First-principles data

Calculations on ScGeS3 (P-31m) with r2SCAN+rVV10 yield a K_0 of 34 GPa.